| Crystal | Space group | Method | Total magnetic moment per atom [Bohr magnetons per atom] |
|---|---|---|---|
| Th₄TiGe₄MoN₁₄ | P1 | hybrid DFT (HSE06) | 0.00 |
| Ba2Nb2O5 | P4/mmm | DFT (r2SCAN) | 0.00 |
| K₄Sn₃Nb₈O₂₄ | R3m | DFT (r2SCAN) | 0.00 |
| Rh5Si3 | Pbam | DFT (PBEsol) | 0.00 |
| TiV₂B₆ | Cmmm | DFT (PBEsol) | 0.00 |
| CsNbB₂O₆ | Pmn2₁ | DFT (r2SCAN) | 0.00 |
| Ge2ON2 | Cmc21 | DFT (r2SCAN) | 0.00 |
| Li₂Cd₅SiTe₈ | I4̄m2 | r²SCAN+rVV10 | 0.00 |